DFT results

crystal & case & theory & remark & result \\
\hline
pristine (110) surface of rutile SnO$_2$ & ordered monolayer of the amine C12H27N (R-NH2 → RNH2*, R = dodecyl), 2.33 molecules per nm², 1 per cell & BEEF-vdW on rev-vdW-DF2 geometries & this kind of calculation missed its lab check; sensitive to the slab's thickness; such changes were mostly too negative & surface-dipole contribution to the work function change on coating (vacuum-level step, no band bending) -2.20 eV \\
clean Ti(0001) & ordered monolayer of the phosphonic acid C18H39O3P (R-PO(OH)2 → RPO3H* + ½ H2, R = octadecyl), 4.49 molecules per nm², 1 per cell & BEEF-vdW on rev-vdW-DF2 geometries & this kind of calculation missed its lab check; r2SCAN+rVV10's magnetism here may be an artefact; such changes were mostly too negative; without spin, though the layer may be magnetic & work function shift ΔΦ on coating -1.99 eV \\
clean monoclinic WO$_3$(001) & ordered monolayer of the phosphonic acid C6H6F9O3P (R-PO(OH)2 → RPO3H* + H*, R = 1H,1H,2H,2H-perfluorohexyl, H* on a surface anion), 3.69 molecules per nm², 2 per cell & rev-vdW-DF2 & this kind of calculation missed its lab check; such changes were mostly too negative; protons moved, so the layer isn't quite the equation's product & surface-dipole contribution to the work function change on coating (vacuum-level step, no band bending) -0.31 eV \\
bare RuAl(110) & ordered monolayer of the thiol C6H6S (R-SH → RS* + ½ H2, R = phenyl), 3.99 molecules per nm², 2 per cell & BEEF-vdW on rev-vdW-DF2 geometries & this kind of calculation missed its lab check; r2SCAN+rVV10's magnetism here may be an artefact; such changes were mostly too negative; a ring has leant over, and binds through its carbons & work function shift ΔΦ on coating -1.51 eV \\
hydroxylated wurtzite ZnO(0001), with 5.6 bridging OH per nm² & ordered monolayer of the aminosilane C16H37NSi (O-H* + R-SiMe2(NMe2) → O-SiMe2R* + HNMe2, R = dodecyl), 2.77 molecules per nm², 1 per cell & rev-vdW-DF2 & this kind of calculation missed its lab check; the polar slab has an unscreened field; such changes were mostly too negative & surface-dipole contribution to the work function change on coating (vacuum-level step, no band bending) 0.77 eV \\
clean Pt(111) & ordered monolayer of the phosphonic acid C10H6F17O3P (R-PO(OH)2 → RPO3* + H2, R = 1H,1H,2H,2H-perfluorodecyl), 2.5 molecules per nm², 1 per cell & r²SCAN+rVV10 on rev-vdW-DF2 geometries & this kind of calculation missed its lab check; such changes were mostly too negative & work function shift ΔΦ on coating 0.48 eV \\
uncoated W$_2$N(001) in the tetragonal β-Mo$_2$N structure type & ordered monolayer of the thiol C10H5F17S (R-SH → RS* + ½ H2, R = 1H,1H,2H,2H-perfluorodecyl), 3.64 molecules per nm², 2 per cell & BEEF-vdW on rev-vdW-DF2 geometries & this kind of calculation missed its lab check; such changes were mostly too negative & work function shift ΔΦ on coating 0.30 eV \\
pristine NiAl(110) & ordered monolayer of the amine C10H6F17N (R-NH2 → RNH2*, R = 1H,1H,2H,2H-perfluorodecyl), 2.47 molecules per nm², 2 per cell & r²SCAN+rVV10 on rev-vdW-DF2 geometries & this kind of calculation missed its lab check; such changes were mostly too negative & work function shift ΔΦ on coating -1.24 eV \\
bare Au(111) & ordered monolayer of the phosphonic acid C12H11O3P (R-PO(OH)2 → RPO3H* + ½ H2, R = biphenyl-4-yl), 4.58 molecules per nm², 2 per cell & r²SCAN+rVV10 on rev-vdW-DF2 geometries & this kind of calculation missed its lab check; such changes were mostly too negative; without the herringbone reconstruction & work function shift ΔΦ on coating -1.29 eV \\
clean α-Al$_2$O$_3$(1$\bar{1}$02) surface & ordered monolayer of the sulfonic acid C6H6O3S (R-SO3H → RSO3* + H*, R = phenyl, H* on a surface anion), 4.11 molecules per nm², 2 per cell & BEEF-vdW on rev-vdW-DF2 geometries & this kind of calculation missed its lab check; such changes were mostly too negative & surface-dipole contribution to the work function change on coating (vacuum-level step, no band bending) -1.80 eV \\
clean Al(111) & ordered monolayer of the carboxylic acid C12H24O3 (R-COOH → RCOO* + ½ H2, R = 11-hydroxyundecyl), 4.84 molecules per nm², 1 per cell & rev-vdW-DF2 & this kind of calculation missed its lab check; such changes were mostly too negative; a thicker slab binds a little more weakly; its size may be too small, as electrons may leak into the layer & work function shift ΔΦ on coating -2.46 eV \\
clean Pd(111) & ordered monolayer of the thiol C4H10S (R-SH → RS* + ½ H2, R = butyl), 4.36 molecules per nm², 2 per cell & rev-vdW-DF2 & this kind of calculation missed its lab check; r2SCAN+rVV10's magnetism here may be an artefact; such changes were mostly too negative & work function shift ΔΦ on coating -1.72 eV \\
hexagonal La$_2$O$_3$, clean (0001) surface & ordered monolayer of the phosphonic acid C18H39O3P (R-PO(OH)2 → RPO3H* + H*, R = octadecyl, H* on a surface anion), 2.99 molecules per nm², 2 per cell & BEEF-vdW on rev-vdW-DF2 geometries & this kind of calculation missed its lab check; such changes were mostly too negative; protons moved, so the layer isn't quite the equation's product; includes a rearrangement of the surface & surface-dipole contribution to the work function change on coating (vacuum-level step, no band bending) -0.40 eV \\
pristine RuO$_2$(110) & ordered monolayer of the thiol C6H6S (R-SH → RS* + H*, R = phenyl, H* on a surface anion), 3.4 molecules per nm², 2 per cell & rev-vdW-DF2 & this kind of calculation missed its lab check; r2SCAN+rVV10's magnetism here may be an artefact; such changes were mostly too negative; without spin, though the layer may be magnetic & work function shift ΔΦ on coating -1.27 eV \\
bare tetragonal SrTiO3(001), SrO-ended & ordered monolayer of the amine C10H6F17N (R-NH2 → RNH2*, R = 1H,1H,2H,2H-perfluorodecyl), 1.65 molecules per nm², 1 per cell & BEEF-vdW on rev-vdW-DF2 geometries & this kind of calculation missed its lab check; such changes were mostly too negative & surface-dipole contribution to the work function change on coating (vacuum-level step, no band bending) 0.08 eV \\
bare Ta(110) & ordered monolayer of the carboxylic acid C12H24O2 (R-COOH → RCOO* + ½ H2, R = undecyl), 4.35 molecules per nm², 1 per cell & r²SCAN+rVV10 on rev-vdW-DF2 geometries & this kind of calculation missed its lab check; such changes were mostly too negative; a carboxylate has bent over, and binds through its carbon too & work function shift ΔΦ on coating -1.71 eV \\
pristine AlN(10$\bar{1}$0) & ordered monolayer of the carboxylic acid C7H6O2 (R-COOH → RCOO* + H*, R = phenyl, H* on a surface anion), 3.24 molecules per nm², 1 per cell & r²SCAN+rVV10 on rev-vdW-DF2 geometries & this kind of calculation missed its lab check; such changes were mostly too negative & surface-dipole contribution to the work function change on coating (vacuum-level step, no band bending) -1.78 eV \\
clean Ru(0001) & ordered monolayer of the alkyne C12H5F17 (R-C≡CH → RCC* + ½ H2, R = 1H,1H,2H,2H-perfluorodecyl), 3.17 molecules per nm², 2 per cell & optB88-vdW on rev-vdW-DF2 geometries & this kind of calculation missed its lab check; such changes were mostly too negative; noisy by about 0.05 eV & work function shift ΔΦ on coating 0.36 eV \\
pristine GaN(10$\bar{1}$0) & ordered monolayer of the phosphonic acid C11H26NO3P (R-PO(OH)2 → RPO3H* + H*, R = 11-aminoundecyl, H* on a surface anion), 4.06 molecules per nm², 2 per cell & BEEF-vdW on rev-vdW-DF2 geometries & this kind of calculation missed its lab check; such changes were mostly too negative; protons moved, so the layer isn't quite the equation's product & surface-dipole contribution to the work function change on coating (vacuum-level step, no band bending) 0.46 eV \\
pristine (110) surface of rutile GeO$_2$ & ordered monolayer of the amine C6H7N (R-NH2 → RNH2*, R = phenyl), 4.2 molecules per nm², 3 per cell & BEEF-vdW on rev-vdW-DF2 geometries & this kind of calculation missed its lab check; sensitive to the slab's thickness; such changes were mostly too negative; not every molecule is bonded to the surface & surface-dipole contribution to the work function change on coating (vacuum-level step, no band bending) -2.41 eV \\
clean Ir(111) & ordered monolayer of the phosphonic acid C10H6F17O3P (R-PO(OH)2 → RPO3H* + ½ H2, R = 1H,1H,2H,2H-perfluorodecyl), 2.24 molecules per nm², 1 per cell & BEEF-vdW on rev-vdW-DF2 geometries & this kind of calculation missed its lab check; such changes were mostly too negative & work function shift ΔΦ on coating -0.78 eV \\
pristine TiN(100) & ordered monolayer of the phosphonic acid C12H24F3O3P (R-PO(OH)2 → RPO3H* + ½ H2, R = 12,12,12-trifluorododecyl), 3.2 molecules per nm², 2 per cell & optB88-vdW on rev-vdW-DF2 geometries & this kind of calculation missed its lab check; such changes were mostly too negative; noisy by about 0.05 eV & work function shift ΔΦ on coating 1.52 eV \\